Within B3LYP, C$_{2}$Cl$_{3}$N (P2$_{1}$/c, #14) (under an applied pressure of 1.5 GPa) is found to have a calculated E$_{g}$^dir of 6.158 eV.